DFT results

formula; symmetry; functional; remark; highest phonon wavenumber at q = 0 (without LO–TO splitting) [cm-1]
WMoCrC3; #174; r2SCAN; without LO-TO splitting; 686
Ta3Pt4Cu; #47; PET-MAD-S 1.6 (machine-learned potential); without LO-TO splitting; 190